Computed values

[PET-OMAD-S+D3(BJ) (machine-learned potential)] wurtzite ZnO (P63mc): lowest optical phonon frequency at Γ (imaginary shown as negative) = 82.71 cm⁻¹, lattice thermal conductivity at 300 K, averaged over x, y and z = 41.76 W/(m·K), lattice thermal conductivity κ_⊥ (normal to c) at 300 K = 37.67 W/(m·K), c-axis lattice thermal conductivity at 300 K = 49.94 W/(m·K), direction-averaged lattice contribution to the thermal conductivity at 300 K with every element isotopically pure = 46.37 W/(m·K) [expt.: thermal conductivity = 54 W/(m K) (hexagonal, 300 K, mean over crystal axes), thermal conductivity = 60 W/(m K) (wurtzite, in the basal plane), thermal conductivity = 54 W/(m K) (single crystal, along c, 300 K)]
[CHGNet 0.3.0 (machine-learned potential)] brookite TiO2 (Pbca), +2.25% shear strain between [100] and [001]: lowest optical phonon frequency at Γ (imaginary shown as negative) = 78.63 cm⁻¹
[r2SCAN meta-GGA] Ag4S3O3 (No. 1), +2% (100) biaxial strain: lowest optical phonon frequency at Γ (imaginary shown as negative) = 78.00 cm⁻¹
[HSE06 hybrid DFT] TiBiS2 (P-6m2), +3.6% shear strain between [11-20] and [0001]: lowest optical phonon frequency at Γ (imaginary shown as negative) = 44.98 cm⁻¹
[HSE06 hybrid DFT] Ag3Au (No. 139): lowest optical phonon frequency at Γ (imaginary shown as negative) = 88.46 cm⁻¹
[r2SCAN meta-GGA] Ni7Mn (No. 225): lowest optical phonon frequency at Γ (imaginary shown as negative) = 142.2 cm⁻¹
[r2SCAN meta-GGA] orthorhombic platinum monogermanide, +1.5% (100) biaxial strain: lowest optical phonon frequency at Γ (imaginary shown as negative) = 32.79 cm⁻¹
[DFT (PBEsol)] AgRbF6 (No. 166), at 1.5 gigapascals: lowest optical phonon frequency at Γ (imaginary shown as negative) = -50.77 cm⁻¹, average high-frequency dielectric constant = 2.876, directionally averaged long-wavelength refractive index = 1.696